Simulation summary

PBEsol gives SrSnS3 (Cmcm) (remark: without LO-TO splitting) a highest optical phonon frequency at Γ of 329 cm-1.